DFT results

rev-vdW-DF2 run on Li2ZnGeTe4 (space group I-42m) finished: volume per atom = 29.8 Å^3/atom
PET-OMAD-S (machine-learned potential) run on intermetallic BaScAu2Ga2 (space group P-3m1) finished: volume per atom = 22.5 Å^3/atom